First-principles data

## tetragonal Sn2GeSi (I-42d, No. 122), neutral Si-on-Ge antisite defect (Si_{Ge}), 32-atom supercell
HISS+SOC results
calculated largest energy gap near the Fermi level: 0.927 eV
calculated occupied-unoccupied gap: 0.927 eV

## tetragonal Sc5Zn4Al (P4/mmm, No. 123)
TASK results
average DOS within approximately ±0.2 eV of the Fermi level: 0.565 states/eV per atom

## trigonal Ti6In2N (P-3m1, No. 164)
r²SCAN+D3(BJ)-ATM results
average DOS within approximately ±0.2 eV of the Fermi level: 1.065 states/eV per atom

## FeCoPI (Pmm2), sheet, 1 layer
r²SCAN+rVV10 results
remark: doubtful
WF: 3.08 eV

## InHBr (C2/m), (001) surface, 13.4 Å film
DFT (PBEsol) results
slab thickness between the outermost nuclei: 11.51 Å
minimum nearest-neighbour distance: 0.763 Å

## tetragonal Ca2RhPd3Ge4 (P-4m2, No. 115)
HSE06 hybrid DFT results
average DOS within approximately ±0.4 eV of the Fermi level: 0.348 states/eV per atom
Voigt–Reuss–Hill shear modulus: 41.37 GPa
isotropic Young's modulus in the Voigt–Reuss–Hill (VRH) scheme: 109.8 GPa
elastic constant C11: 150.9 GPa
elastic constant C12: 60.76 GPa
elastic constant C13: 95.36 GPa

## orthorhombic IrIn3 (Pnma, No. 62), (010) surface plane, film thickness 12.5 Å
DFT (PBEsol) results
⟨dNN⟩: 2.720 Å
slab thickness between the outermost nuclei: 11.32 Å
minimum nearest-neighbour distance: 2.677 Å

## SrNi2Si2 (I4/mmm), neutral Ni vacancy, 25-atom cell, from the pure elements
HSE06 hybrid DFT results
remark: doubtful: it includes the strain energy of another functional's geometry
E_form: 1.38 eV

## hexagonal GdPt2In (P6_3/mmc, No. 194), (10-10) surface plane, film thickness 7.9 Å
PBEsol+SOC results
average DOS within approximately ±0.2 eV of the Fermi level: 0.774 states/eV per atom
largest local magnetic moment (spin contribution): 6.760 Bohr magnetons
maximum magnitude of the site-projected orbital moment: 0.156 Bohr magnetons

## tetragonal MnPd8 (I4/mmm, No. 139)
r2SCAN meta-GGA results
net magnetization: 0.74 Bohr magnetons per atom

## monoclinic Ti4Nb3 (P2_1/m, No. 11)
HSE06 hybrid DFT results
average DOS within approximately ±0.4 eV of the Fermi level: 1.097 states/eV per atom

## tetragonal PH4I (P4/nmm, No. 129), substitutional Mo on the P site (Mo_{P}), 1 out of 8
PBEsol+SOC results
total magnetic moment per cell: 0.999 Bohr magnetons
largest local magnetic moment (spin contribution): 0.888 Bohr magnetons
maximum magnitude of the site-projected orbital moment: 0.022 Bohr magnetons

## monoclinic In2Ga3Al2N7 (Cm, No. 8), neutral N-site vacancy (V_{N}) (next to 3 Ga and 1 In), 42-atom simulation cell, with respect to the elemental phases
mBEEF results
remark: doubtful: it includes the strain energy of another functional's geometry
E_form: 3.22 eV

## tetragonal NbVFe2 (P4/mmm, No. 123), (110) surface plane, film thickness 3.9 Å
DFT-LDA results
remark: doubtful
WF: 4.09 eV

## Pd6InBi2, (10-10)-cut slab, film thickness ~13 Å, plane indexed on the ordered lattice
HSE06 hybrid DFT results
average DOS within approximately ±0.2 eV of the Fermi level: 0.234 states/eV per atom

## orthorhombic BaYAgTe3 (Cmcm, No. 63), substitutional Sb on the Te site (Sb_{Te}) (3-fold site), 1 out of 18
r2SCAN meta-GGA results
remark: doubtful
ΔE_sub: 2.02 eV

## rhombohedral Al6BP7 (R3m, No. 160), neutral Al-site vacancy (V_{Al}) (site 6 of 6), 56-atom supercell
DFT (PBEsol) results
remark: doubtful: the moment doesn't fit the electron count, so bands are partly filled on this k-mesh
total magnetic moment per cell: 0.777 Bohr magnetons
largest local magnetic moment (spin contribution): 0.133 Bohr magnetons

## orthorhombic LaZn4 (Cmcm, No. 63), (100) surface plane, film thickness 6.2 Å
r²SCAN+SOC results
remark: doubtful: it includes the strain energy of another functional's geometry
γ_surf: 1.12 J/m^2

## La2Sn2O7 pyrochlore, substitutional Ca on the La site (Ca_{La}), 1 out of 8
HSE06 hybrid DFT results
remark: doubtful: it includes the strain energy of another functional's geometry
ΔE_sub: 4.58 eV

## Li3UO4 (I4/mmm), (100) surface, 4.4 Å film
r2SCAN meta-GGA results
CBM depth below vacuum: 1.80 eV

## trigonal ZnO (P3m1, No. 156), substitutional Ag on the Zn site (Ag_{Zn}) (site 6 of 6), doped with 5.56% silver
DFT (PBEsol) results
calculated largest energy gap near the Fermi level: 0.316 eV
calculated occupied-unoccupied gap: 0.000 eV
observed: undoped ZnO (phase not stated): band gap 3.2 eV (near room temperature)

## hexagonal ZrWN2 (P-6m2, No. 187), neutral W self-interstitial (W_{i}), 32-atom supercell
DFT (PBEsol) results
average DOS within approximately ±0.4 eV of the Fermi level: 0.411 states/eV per atom

## cubic WMn2 (Fd-3m, No. 227), neutral W-on-Mn antisite defect (W_{Mn}), 24-atom supercell
HSEsol results
average DOS within approximately ±0.4 eV of the Fermi level: 0.823 states/eV per atom

## monoclinic Cd4Ge4As3P5 (Cm, No. 8)
PET-OMAD-S (machine-learned potential) results
Voigt–Reuss–Hill shear modulus: 18.08 GPa
isotropic Young's modulus in the Voigt–Reuss–Hill (VRH) scheme: 49.25 GPa
highest Gamma-point phonon wavenumber of the calculated cell: 373.6 cm^-1
alloy formation enthalpy from the Cm parent compounds CdGeP2 and CdGeAs2: -8.392 meV per atom
νH: 0.362
longitudinal sound velocity vl (polycrystalline): 4.140 km/s